First-principles data

compound; space group; theory; remark; result
Ti8FeZn3; P4/mmm; DFT-r2SCAN; -; "real part of the dielectric function at 633 nm -0.59; imaginary part of the relative permittivity at 633 nm 31"
Sr3Al11; Immm; DFT-r2SCAN; metallic, and in good metals electrons carry most of the heat; "Pugh's ductility index (B/G) 1.56; longitudinal sound velocity vL 5.86 km s⁻¹; transverse speed of sound 3.44 km s⁻¹; vm 3.82 km s⁻¹; characteristic Debye temperature Θ 407 K; amorphous limit of the lattice thermal conductivity 0.91 W/m-K"
Sr3Pa2MgP6; C2/m; r²SCAN+rVV10; -; formation energy -1.31 eV per atom
K2CdPdF6; Fm-3m; DFT-r2SCAN; -; energy separation to the next valence band of the same spin 0.50 eV